With LAK on r²SCAN geometries, we obtain for an O atom (neighbours Ga at 1.86 Å (which has 3 O), Zn at 1.93 Å (4 O), In at 2.07 Å (6 O); 3.41 Å from the defect) at an O vacancy holding one H (charge 0; as H on metal; the missing O was bonded to 1 In, 1 Ga and 1 Zn; nearest metals Ga at 1.9 Å, Zn at 1.9 Å, In at 2.5 Å, Ga at 2.6 Å and In at 2.9 Å) in InGaZnO4 in the amorphous phase (remark: a learned potential made the glass; it may ionize in a larger cell; this form is never the stable one in HSE06) a net s spin on the atom (in its PAW sphere) of 0.004 electrons and a net p spin on the atom (in its PAW sphere) of 0.064 electrons.